Calculations on MgNi4O5 (I4/m) with r2SCAN meta-GGA yield a maximum local magnetic moment of 1.58 μB, a magnetization of 0.00 T and a FM stabilisation energy against the most favourable competing order of -146 meV per magnetic atom.
With r2SCAN meta-GGA, we obtain for Ti2Os (P-3m1) a maximum local magnetic moment of 1.16 μB, a magnetization of 0.32 T, an abs(P(E_F)) of 3 % and a FM stabilisation energy against the most favourable competing order of 68.2 meV per magnetic atom.
With r2SCAN meta-GGA, we obtain for Sr2MgSi2 (P4/mbm) a maximum local magnetic moment of 0.06 μB, a magnetization of 0.05 T and an abs(P(E_F)) of 16 %.
Calculations on BaNiF5 (C2/m) with r²SCAN+U yield a maximum local magnetic moment of 0.91 μB, a magnetization of 0.00 T and a FM stabilisation energy against the most favourable competing order of -61 meV per magnetic atom.